Relaxed structures from a DFT study of a Ga vacancy near the interface of HfO2 on GaN(0001)

They can include metastable forms and reference structures, such as a clean host or a free molecule. Learned potentials proposed many of the starting structures, and made any amorphous part.

A periodic cell (Ga74H4Hf36N75O73, charge +3), relaxed in r2SCAN:
262
Lattice="11.4785 0 0 -0.4415 11.47 0 0.3635 -0.1144 23.3649" pbc="T T T"
N 6.726 0.403 0.096
N 8.954 2.588 0.105
N 5.786 3.355 0.125
N 2.576 3.973 0.092
N 4.898 6.367 0.134
N 1.841 7.013 0.119
N 10.25 7.863 0.101
N 0.998 10.233 0.13
N 0.54 1.552 0.206
N 10.981 4.715 0.173
N 6.997 8.622 0.218
N 4.17 9.329 0.238
N 8.008 5.628 0.28
N 9.328 10.907 0.345
N 3.695 0.94 0.362
Ga 2.254 2.176 0.738
Ga 4.382 4.562 0.672
Ga 1.263 5.258 0.746
Ga 0.558 8.403 0.679
Ga 8.813 9.058 0.71
Ga 2.8 10.559 0.732
Ga 8.486 0.832 0.782
Ga 10.735 2.9 0.79
Ga 7.559 3.779 0.776
Ga 9.832 6.105 0.813
Ga 5.845 10.062 0.84
Ga 5.414 1.609 0.863
Ga 6.626 6.851 0.942
Ga 3.557 7.588 0.87
Ga -0.342 11.345 0.983
N 2.279 2.239 2.719
N 4.449 4.558 2.74
N 0.52 8.364 2.709
N 8.886 9.131 2.735
N 8.468 0.753 2.77
N 5.375 1.532 2.831
N 10.701 2.986 2.812
N 7.597 3.802 2.767
N 1.367 5.294 2.765
N 9.78 6.092 2.78
N 3.576 7.614 2.823
N 5.826 9.969 2.811
N 2.725 10.661 2.783
N 6.661 6.844 2.861
N -0.364 11.402 2.913
Ga 3.596 0.981 3.238
Ga 2.696 4.017 3.217
Ga 0.548 1.734 3.317
Ga 6.714 0.258 3.431
Ga 8.919 2.519 3.407
Ga 5.823 3.333 3.374
Ga 11.081 4.801 3.387
Ga 8.024 5.584 3.423
Ga 4.883 6.33 3.422
Ga 1.806 7.083 3.39
Ga 10.223 7.884 3.374
Ga 7.132 8.656 3.409
Ga 4.064 9.409 3.395
Ga 0.98 10.1 3.409
Ga 9.305 10.903 3.412
N 5.853 3.313 5.336
N 6.646 0.27 5.384
N 3.267 1.311 5.402
N 0.962 1.876 5.423
N 8.994 2.509 5.383
N 2.609 3.588 5.413
N 11.085 4.819 5.359
N 8.012 5.591 5.38
N 4.86 6.301 5.381
N 1.827 7.014 5.368
N 10.213 7.881 5.353
N 7.118 8.655 5.377
N 4.008 9.455 5.37
N 0.948 10.103 5.37
N 9.366 10.967 5.379
N 2.289 2.26 5.515
Ga 8.462 0.745 6.03
Ga 5.373 1.588 5.997
Ga 7.638 3.804 6.004
Ga 4.526 4.505 6.019
Ga 1.323 5.268 6.046
Ga 9.765 6.116 6.019
Ga 6.668 6.859 6.013
Ga 3.567 7.623 6.011
Ga 0.489 8.313 6.029
Ga 8.897 9.153 6.031
Ga 5.793 9.928 6.014
Ga 2.643 10.662 6.028
Ga -0.322 11.381 6.025
Ga 10.723 3.089 6.065
N 11.575 0.029 7.943
N 5.309 1.506 7.903
N 7.601 3.783 7.943
N 4.438 4.522 7.928
N 2.695 10.741 7.939
N 8.449 0.724 7.967
N 10.738 3.02 7.999
N 1.406 5.26 7.974
N 9.784 6.09 7.975
N 6.659 6.859 7.964
N 3.57 7.638 7.958
N 0.496 8.361 7.975
N 8.901 9.165 7.98
N 5.792 9.916 7.95
Ga 6.665 0.216 8.599
Ga 3.529 1.081 8.581
Ga 0.65 1.777 8.648
Ga 8.917 2.489 8.598
Ga 5.816 3.272 8.553
Ga 2.698 3.911 8.59
Ga 8.001 5.592 8.595
Ga 4.882 6.347 8.604
Ga 1.83 7.093 8.627
Ga 7.121 8.661 8.641
Ga 4.038 9.428 8.607
Ga 0.934 10.168 8.589
Ga 11.096 4.841 8.672
Ga 10.193 7.877 8.663
Ga 9.354 10.944 8.652
N 6.693 0.21 10.528
N 3.635 1.016 10.482
N 8.905 2.483 10.546
N 5.818 3.256 10.457
N 2.764 4.018 10.507
N 7.978 5.587 10.529
N 4.019 9.42 10.544
N 0.93 10.192 10.503
N 0.58 1.763 10.599
N 4.872 6.349 10.553
N 1.795 7.104 10.586
N 10.183 7.878 10.608
N 7.112 8.681 10.582
N 9.382 10.939 10.601
N 11.107 4.852 10.654
Ga 10.677 3.026 11.101
Ga 7.557 3.783 11.059
Ga 4.531 4.527 11.142
Ga 6.666 6.895 11.148
Ga 0.464 8.44 11.137
Ga 2.703 10.715 11.103
Ga 8.44 0.67 11.181
Ga 5.399 1.498 11.181
Ga 2.374 2.262 11.205
Ga 1.472 5.271 11.164
Ga 3.563 7.654 11.201
Ga 11.576 -0.026 11.286
Ga 9.696 6.12 11.312
Ga 5.766 9.943 11.276
Ga 8.873 9.159 11.354
O 10.598 2.805 12.939
O 7.514 3.669 12.912
H 8.856 9.26 12.899
O 2.486 11.051 12.866
O 5.368 1.283 12.972
O 4.817 4.219 12.95
O 2.075 5.269 12.955
O 6.407 6.898 12.978
O 0.629 8.63 12.997
O 0.323 0.093 13.142
O 8.304 0.618 13.087
O 2.511 2.404 13.067
O 9.237 6.234 13.074
O 3.389 7.872 13.07
O 5.626 9.931 13.121
Hf 8.809 2.474 13.92
Hf 1.537 7.049 13.903
Hf 0.687 1.942 14.028
Hf 6.467 5.106 14.091
Hf 3.918 0.834 14.183
Hf 5.14 8.042 14.183
Hf 3.371 4.352 14.36
Hf 1.228 10.204 14.35
O 4.716 6.036 14.61
Hf 6.875 11.096 14.632
O 11.442 5.987 14.68
Hf 9.436 6.201 15.016
O 6.813 9.02 14.965
O 8.923 4.121 15.058
O 1.883 0.811 15.17
O 1.487 3.42 15.227
O 3.088 10.449 15.158
O 10.456 1.861 15.383
O 2.426 5.926 15.438
O 7.744 1.706 15.516
O 3.987 2.545 15.464
O 1.452 8.29 15.484
O 5.562 0.397 15.553
O 7.434 6.349 15.568
O 6.034 4.106 15.777
O 11.326 10.178 15.809
O 8.544 10.737 15.867
O 4.299 8.387 16.109
O 9.699 7.955 16.23
Hf 0.701 4.968 16.338
Hf 7.832 8.85 16.644
Hf 10.695 0.181 16.686
Hf 6.008 2.233 16.705
Hf 9.367 3.158 16.912
O 9.983 5.272 16.851
Hf 4.192 10.393 16.851
Hf 2.524 2.218 17.042
Hf 2.984 7.155 17.005
O 6.24 10.18 17.128
Hf -0.005 8.605 17.18
O 4.666 5.884 17.303
O 2.428 4.356 17.382
Hf 6.699 5.476 17.402
O 0.831 1.23 17.547
O 0.722 6.615 17.525
O 7.539 3.453 17.586
O 3.551 0.521 17.7
O 11.382 3.652 17.659
O 6.909 7.512 17.905
O 2.072 8.931 17.855
O 9.799 1.45 18.053
O 4.43 2.839 18.106
O 10.648 10.215 18.209
O 6.112 0.934 18.369
O 8.212 9.583 18.66
Hf 3.851 4.755 18.769
O 8.429 5.793 18.816
Hf 10.409 5.609 18.863
O 4.434 9.856 18.851
O 3.083 6.752 19.079
O 10.398 7.647 19.138
Hf 11.51 2.257 19.189
O 5.891 4.85 19.23
Hf 6.388 10.578 19.151
O 2.155 2.683 19.329
Hf 4.316 1.146 19.612
O 10.042 3.707 19.648
Hf 7.943 7.594 19.692
Hf 2.856 8.97 19.707
Hf 9.639 10.484 19.959
O 11.387 0.58 20.335
O 2.337 10.772 20.327
O 8.357 0.176 20.431
O 6.455 8.93 20.43
O 5.527 2.513 20.709
O 1.337 5.148 20.672
O 5.701 0.058 20.752
O 1.342 7.933 20.829
O 3.901 4.733 20.931
O 9.033 8.758 21.019
Hf 6.162 4.416 21.116
O 10.064 5.89 21.091
O 3.997 7.962 21.14
O 6.896 6.466 21.172
O 11.693 2.877 21.299
Hf 2.158 3.372 21.341
O 7.925 3.41 21.291
Hf 10.833 7.838 21.284
O 11.162 9.875 21.262
O 2.938 1.496 21.399
Hf 2.624 6.464 21.356
Hf 7.079 1.329 21.485
Hf 1.426 -0.036 21.599
Hf 9.976 3.926 21.654
Hf 5.797 8.022 22.024
H 4.051 0.897 22.703
H 8.265 5.747 22.652
H 9.806 10.797 22.698

A periodic cell (Ga74H4Hf36N75O73, net moment 1 μB), relaxed in r2SCAN:
262
Lattice="11.4785 0 0 -0.4415 11.47 0 0.3635 -0.1144 23.3649" pbc="T T T"
N 6.728 0.415 0.07
N 8.956 2.601 0.076
N 5.786 3.376 0.069
N 2.571 3.971 0.109
N 10.981 4.724 0.139
N 4.899 6.377 0.107
N 1.839 7.024 0.123
N 10.253 7.871 0.093
N 0.999 10.249 0.1
N 0.575 1.587 0.181
N 7.004 8.633 0.201
N 4.172 9.34 0.204
N 8.015 5.636 0.266
N 9.335 10.924 0.322
N 3.677 0.973 0.364
Ga 4.379 4.566 0.708
Ga 0.559 8.425 0.695
Ga 8.82 9.076 0.719
Ga 2.803 10.585 0.749
Ga 8.49 0.844 0.778
Ga 10.738 2.912 0.812
Ga 7.554 3.787 0.776
Ga 1.263 5.263 0.785
Ga 9.84 6.107 0.822
Ga 5.845 10.075 0.836
Ga 5.406 1.625 0.854
Ga 2.251 2.198 0.883
Ga 6.634 6.858 0.938
Ga 3.559 7.599 0.877
Ga -0.332 11.383 0.981
N 8.478 0.762 2.749
N 4.452 4.569 2.707
N 1.356 5.314 2.748
N 0.515 8.388 2.701
N 8.886 9.136 2.721
N 2.73 10.653 2.739
N 5.396 1.541 2.784
N 2.282 2.252 2.834
N 10.691 3.001 2.785
N 7.584 3.813 2.751
N 9.78 6.1 2.777
N 6.667 6.854 2.844
N 3.579 7.613 2.809
N 5.828 9.975 2.794
N -0.364 11.414 2.878
Ga 6.722 0.272 3.425
Ga 3.622 0.97 3.359
Ga 8.914 2.534 3.411
Ga 5.804 3.333 3.386
Ga 2.7 4.053 3.379
Ga 11.088 4.8 3.411
Ga 8.023 5.588 3.427
Ga 4.89 6.328 3.425
Ga 1.798 7.098 3.397
Ga 10.226 7.893 3.381
Ga 7.134 8.665 3.409
Ga 4.059 9.411 3.398
Ga 0.985 10.134 3.42
Ga 9.318 10.912 3.413
Ga 0.529 1.75 3.464
N 3.793 0.8 5.27
N 5.813 3.31 5.344
N 2.751 4.275 5.296
N 6.721 0.234 5.369
N 0.318 1.713 5.367
N 8.897 2.531 5.377
N 11.08 4.825 5.377
N 8.01 5.595 5.38
N 4.918 6.353 5.373
N 1.805 7.116 5.363
N 10.21 7.885 5.355
N 7.13 8.647 5.367
N 4.05 9.386 5.359
N 0.948 10.147 5.378
N 9.325 10.916 5.369
Ga 8.479 0.739 6.022
Ga 5.415 1.529 5.994
Ga 7.578 3.811 6.003
Ga 4.503 4.565 6.017
Ga 1.341 5.341 6.038
Ga 9.771 6.111 6.019
Ga 6.68 6.873 6.014
Ga 3.578 7.611 6.005
Ga 0.483 8.376 6.027
Ga 8.886 9.145 6.03
Ga 5.808 9.918 6.003
Ga 2.701 10.627 6.024
Ga 11.099 11.409 6.03
Ga 10.651 3.071 6.069
N 5.384 1.495 7.916
N 4.486 4.572 7.943
N 11.524 -0.028 7.968
N 8.463 0.722 7.974
N 2.258 2.268 7.976
N 10.652 3.054 8.024
N 7.577 3.799 7.953
N 1.365 5.34 7.987
N 9.766 6.104 7.983
N 6.669 6.875 7.975
N 3.572 7.622 7.966
N 0.477 8.381 7.985
N 8.884 9.154 7.988
N 5.797 9.91 7.952
N 2.707 10.664 7.951
Ga 3.587 1.018 8.494
Ga 5.797 3.274 8.546
Ga 2.709 4.021 8.513
Ga 6.684 0.213 8.593
Ga 0.541 1.756 8.571
Ga 8.881 2.503 8.598
Ga 7.993 5.594 8.594
Ga 4.897 6.353 8.605
Ga 1.812 7.12 8.62
Ga 7.118 8.662 8.645
Ga 4.04 9.407 8.603
Ga 0.931 10.181 8.582
Ga 11.085 4.849 8.658
Ga 10.186 7.881 8.659
Ga 9.344 10.925 8.656
N 3.638 1.003 10.444
N 6.692 0.2 10.537
N 5.806 3.255 10.466
N 2.758 4.044 10.477
N 7.969 5.585 10.543
N 0.925 10.194 10.513
N 0.547 1.759 10.578
N 8.881 2.48 10.568
N 4.872 6.357 10.57
N 1.788 7.118 10.603
N 10.175 7.878 10.619
N 7.107 8.679 10.598
N 4.023 9.414 10.556
N 9.365 10.929 10.62
N 11.094 4.857 10.666
Ga 2.361 2.266 11.103
Ga 10.666 3.024 11.08
Ga 7.538 3.781 11.064
Ga 4.514 4.527 11.123
Ga 1.464 5.274 11.14
Ga 0.456 8.447 11.134
Ga 2.7 10.723 11.079
Ga 8.431 0.667 11.182
Ga 5.381 1.49 11.153
Ga 6.66 6.894 11.152
Ga 3.557 7.657 11.199
Ga 11.569 -0.02 11.262
Ga 9.691 6.117 11.312
Ga 5.761 9.941 11.28
Ga 8.867 9.157 11.363
O 10.589 2.805 12.936
O 7.506 3.669 12.931
O 4.811 4.23 12.949
H 8.843 9.241 12.914
O 2.498 11.027 12.864
O 5.36 1.288 12.957
O 2.505 2.387 13.013
O 2.066 5.265 12.952
O 6.406 6.901 12.994
O 0.615 8.627 13.008
O 0.325 0.078 13.138
O 8.298 0.607 13.107
O 9.23 6.229 13.084
O 3.382 7.871 13.085
O 5.626 9.929 13.14
Hf 8.811 2.467 13.911
Hf 1.532 7.044 13.893
Hf 0.701 1.935 13.975
Hf 6.451 5.106 14.092
Hf 3.917 0.831 14.16
Hf 5.134 8.041 14.186
Hf 3.354 4.347 14.339
Hf 1.229 10.199 14.338
O 4.707 6.034 14.621
Hf 6.882 11.08 14.644
O 11.437 5.98 14.682
Hf 9.43 6.182 15.02
O 6.819 9.001 14.973
O 8.944 4.104 15.064
O 1.876 0.812 15.157
O 1.486 3.412 15.199
O 3.084 10.45 15.167
O 10.46 1.841 15.37
O 2.417 5.914 15.431
O 5.564 0.397 15.543
O 7.755 1.703 15.532
O 3.98 2.539 15.453
O 1.458 8.275 15.484
O 7.434 6.331 15.584
O 6.039 4.098 15.781
O -0.148 10.159 15.804
O 8.553 10.719 15.87
O 4.297 8.382 16.118
O 9.698 7.938 16.233
Hf 0.697 4.946 16.329
Hf 10.716 0.181 16.67
Hf 6.01 2.227 16.699
Hf 7.836 8.834 16.652
Hf 9.367 3.134 16.912
O 9.987 5.255 16.862
Hf 4.195 10.396 16.851
Hf 2.52 2.214 17.035
Hf 2.986 7.131 17
O 6.244 10.178 17.118
Hf 0 8.591 17.183
O 4.656 5.859 17.308
O 2.427 4.347 17.368
Hf 6.684 5.462 17.423
O 0.717 6.592 17.522
O 0.85 1.196 17.555
O 7.539 3.449 17.596
O 11.392 3.592 17.605
O 3.553 0.517 17.704
O 6.895 7.509 17.913
O 2.059 8.906 17.862
O 9.804 1.428 18.046
O 4.43 2.832 18.099
O 10.649 10.206 18.198
O 6.119 0.923 18.348
O 8.208 9.579 18.659
Hf 3.83 4.734 18.798
O 8.424 5.802 18.813
O 4.436 9.832 18.84
Hf 10.402 5.628 18.858
O 3.075 6.726 19.068
O 10.419 7.659 19.122
Hf 11.533 2.259 19.192
Hf 6.388 10.571 19.151
O 2.143 2.71 19.326
O 5.87 4.854 19.251
Hf 4.323 1.155 19.617
O 10.072 3.722 19.63
Hf 7.929 7.593 19.709
Hf 2.86 8.936 19.71
Hf 9.652 10.484 19.947
O 11.402 0.573 20.324
O 2.351 10.73 20.347
O 8.363 0.173 20.422
O 6.449 8.927 20.435
O 5.711 0.059 20.735
O 5.544 2.511 20.691
O 1.359 5.122 20.714
O 1.35 7.902 20.833
O 3.901 4.707 20.956
O 9.042 8.757 21.006
O 10.065 5.902 21.07
O 4.005 7.927 21.121
Hf 6.16 4.414 21.16
O 6.903 6.463 21.172
O 11.175 9.868 21.238
O 2.961 1.489 21.342
O 11.677 2.861 21.289
O 7.935 3.419 21.263
Hf 10.841 7.838 21.297
Hf 2.143 3.349 21.426
Hf 2.635 6.444 21.407
Hf 7.093 1.336 21.485
Hf 1.447 -0.053 21.614
Hf 9.99 3.928 21.664
Hf 5.789 8.026 22.05
H 8.277 5.759 22.639
H 3.987 0.965 22.71
H 9.801 10.811 22.674

A periodic cell (Ga74H4Hf36N75O73, charge +4, net moment 1 μB), relaxed in r2SCAN:
262
Lattice="11.4785 0 0 -0.4415 11.47 0 0.3635 -0.1144 23.3649" pbc="T T T"
N 6.746 0.409 0.063
N 8.975 2.606 0.111
N 5.784 3.39 0.115
N 2.58 3.979 0.111
N 4.901 6.363 0.138
N 1.841 7.01 0.147
N 10.261 7.866 0.088
N 0.997 10.245 0.126
N 0.557 1.583 0.208
N 10.998 4.718 0.183
N 7.013 8.624 0.205
N 4.183 9.325 0.218
N 8.021 5.634 0.275
N 9.358 10.919 0.342
N 3.684 0.965 0.445
Ga 4.369 4.565 0.728
Ga 0.555 8.41 0.692
Ga 8.832 9.069 0.705
Ga 2.805 10.539 0.694
Ga 8.512 0.843 0.767
Ga 5.453 1.633 0.818
Ga 2.22 2.227 0.841
Ga 10.747 2.913 0.848
Ga 7.567 3.791 0.775
Ga 1.274 5.251 0.813
Ga 9.846 6.108 0.817
Ga 5.863 10.066 0.82
Ga 6.636 6.852 0.942
Ga 3.566 7.582 0.881
Ga -0.32 11.393 1.011
N 0.519 8.373 2.714
N 8.893 9.142 2.728
N 8.491 0.758 2.753
N 5.422 1.525 2.808
N 2.296 2.228 2.829
N 7.591 3.805 2.766
N 4.414 4.538 2.777
N 1.377 5.277 2.812
N 9.778 6.1 2.781
N 3.577 7.598 2.822
N 5.838 9.963 2.791
N 2.738 10.617 2.773
N 10.721 2.984 2.853
N 6.656 6.845 2.857
N -0.34 11.439 2.938
Ga 3.642 0.943 2.969
Ga 6.752 0.243 3.4
Ga 8.924 2.528 3.41
Ga 5.813 3.337 3.367
Ga 11.075 4.809 3.422
Ga 8.022 5.589 3.419
Ga 4.882 6.309 3.425
Ga 1.799 7.08 3.399
Ga 10.22 7.89 3.374
Ga 7.146 8.652 3.403
Ga 4.088 9.378 3.372
Ga 0.976 10.114 3.406
Ga 9.332 10.913 3.409
Ga 0.575 1.763 3.523
Ga 2.677 3.991 3.456
N 5.799 3.306 5.334
N 4.069 9.369 5.348
N 6.731 0.207 5.357
N 8.932 2.528 5.389
N 11.034 4.86 5.387
N 7.986 5.605 5.377
N 4.857 6.269 5.381
N 1.797 7.067 5.377
N 10.19 7.9 5.354
N 7.13 8.643 5.372
N 0.945 10.148 5.37
N 9.396 10.967 5.378
N 2.516 3.797 5.533
N 0.751 1.947 5.559
Ga 0.132 0.011 6.038
Ga 8.53 0.74 6.034
Ga 7.614 3.84 6.007
Ga 4.413 4.481 6.021
Ga 9.733 6.138 6.032
Ga 6.645 6.857 6.015
Ga 3.567 7.547 6.014
Ga 0.446 8.327 6.036
Ga 8.894 9.172 6.04
Ga 5.823 9.895 6.025
Ga 5.704 1.592 6.056
N 2.143 2.373 6.057
Ga 10.667 3.115 6.08
Ga 1.289 5.309 6.06
Ga 2.648 10.322 6.091
N 2.179 2.351 7.618
N 5.348 1.508 7.885
N 7.542 3.81 7.946
N 4.44 4.582 7.933
N 2.68 10.686 7.922
N 11.508 0.012 7.96
N 8.431 0.737 7.971
N 10.612 3.089 8.027
N 1.313 5.371 8.002
N 9.724 6.129 7.991
N 6.635 6.887 7.969
N 3.539 7.645 7.962
N 0.446 8.402 7.982
N 8.863 9.178 7.996
N 5.776 9.918 7.959
Ga 3.539 1.048 8.405
Ga 2.666 4.096 8.503
Ga 6.674 0.201 8.615
Ga 0.464 1.793 8.559
Ga 8.844 2.517 8.609
Ga 5.767 3.319 8.552
Ga 7.956 5.613 8.609
Ga 4.871 6.375 8.604
Ga 1.779 7.149 8.638
Ga 4.037 9.409 8.628
Ga 0.876 10.192 8.597
Ga 11.03 4.886 8.686
Ga 10.151 7.896 8.685
Ga 7.103 8.663 8.662
Ga 9.315 10.943 8.671
N 3.563 1.044 10.334
N 2.72 4.043 10.433
N 6.655 0.218 10.538
N 0.538 1.788 10.522
N 5.764 3.281 10.452
N 0.89 10.205 10.504
N 8.852 2.486 10.561
N 7.921 5.593 10.551
N 4.836 6.379 10.552
N 1.759 7.132 10.603
N 10.14 7.885 10.642
N 7.074 8.689 10.615
N 3.985 9.438 10.555
N 9.334 10.954 10.626
N 11.048 4.876 10.678
Ga 5.324 1.512 11.094
Ga 2.329 2.289 11.116
Ga 10.635 3.039 11.076
Ga 7.507 3.781 11.062
Ga 4.482 4.563 11.119
Ga 1.422 5.285 11.131
Ga 2.661 10.754 11.054
Ga 8.395 0.685 11.214
Ga 6.615 6.901 11.174
Ga 3.527 7.668 11.206
Ga 0.426 8.456 11.15
Ga 11.542 0 11.259
Ga 9.634 6.125 11.344
Ga 5.727 9.959 11.285
Ga 8.84 9.175 11.382
O 2.489 11.066 12.833
O 5.268 1.376 12.883
O 10.588 2.792 12.921
O 7.496 3.613 12.913
O 2.047 5.249 12.916
H 8.83 9.257 12.928
O 2.485 2.442 13.002
O 4.828 4.375 12.956
O 6.32 6.884 13.021
O 0.629 8.63 13.008
O 0.321 0.093 13.119
O 8.265 0.625 13.137
O 9.093 6.178 13.107
O 3.406 7.818 13.089
O 5.557 9.949 13.139
Hf 8.833 2.465 13.934
Hf 1.545 7.033 13.88
Hf 0.684 1.926 13.995
Hf 6.624 5.076 14.113
Hf 3.931 0.831 14.153
Hf 5.171 8.17 14.156
Hf 3.302 4.278 14.307
Hf 1.25 10.195 14.335
O 4.746 5.974 14.653
O 11.437 5.973 14.653
Hf 6.952 11.114 14.758
O 6.894 9.032 14.927
Hf 9.457 6.209 15.041
O 1.903 0.806 15.136
O 8.829 4.139 15.052
O 3.123 10.431 15.127
O 1.475 3.399 15.208
O 10.476 1.873 15.375
O 3.98 2.558 15.422
O 2.442 5.876 15.399
O 5.578 0.439 15.523
O 1.5 8.26 15.471
O 7.817 1.698 15.596
O 7.448 6.393 15.601
O 6.097 4.097 15.759
O -0.102 10.162 15.815
O 8.611 10.715 15.908
O 4.344 8.38 16.073
O 9.722 7.946 16.236
Hf 0.702 4.946 16.331
Hf 7.847 8.793 16.649
Hf 10.756 0.176 16.693
Hf 6.014 2.239 16.722
O 9.992 5.239 16.829
Hf 4.214 10.413 16.833
Hf 9.35 3.123 16.928
Hf 2.55 2.214 17.029
Hf 2.986 7.161 16.955
O 6.281 10.212 17.053
O 4.658 5.844 17.196
Hf 0.024 8.59 17.201
O 2.414 4.324 17.381
Hf 6.702 5.466 17.417
O 0.756 6.601 17.483
O 0.865 1.239 17.55
O 7.536 3.448 17.626
O 3.573 0.516 17.685
O 11.385 3.657 17.682
O 2.081 8.926 17.841
O 6.88 7.51 17.923
O 9.832 1.441 18.055
O 4.455 2.853 18.07
O 10.671 10.214 18.209
O 6.113 0.911 18.344
O 8.222 9.557 18.644
Hf 3.824 4.76 18.773
O 8.444 5.802 18.797
O 4.472 9.795 18.797
Hf 10.416 5.582 18.866
O 3.131 6.749 19.005
O 10.476 7.629 19.112
Hf 6.399 10.562 19.126
Hf 11.54 2.259 19.206
O 5.861 4.9 19.226
O 2.23 2.641 19.349
Hf 4.307 1.161 19.619
O 10.044 3.684 19.663
Hf 7.934 7.587 19.706
Hf 2.888 8.935 19.69
Hf 9.66 10.473 19.95
O 11.399 0.577 20.344
O 2.366 10.744 20.315
O 8.367 0.158 20.395
O 6.467 8.932 20.44
O 5.709 0.048 20.716
O 5.546 2.511 20.674
O 1.418 5.121 20.651
O 1.385 7.897 20.825
O 3.931 4.716 20.946
O 9.063 8.736 20.991
Hf 6.162 4.412 21.128
O 10.1 5.875 21.07
O 4.021 7.913 21.116
O 6.912 6.456 21.177
O 11.195 9.853 21.232
O 0.244 2.886 21.289
O 7.928 3.397 21.29
Hf 10.866 7.821 21.273
Hf 7.099 1.316 21.444
O 2.987 1.464 21.426
Hf 2.193 3.35 21.387
Hf 2.649 6.447 21.425
Hf 1.454 -0.062 21.597
Hf 9.998 3.91 21.678
Hf 5.808 8.012 22.034
H 8.276 5.753 22.648
H 9.853 10.811 22.697
H 3.964 0.971 22.783
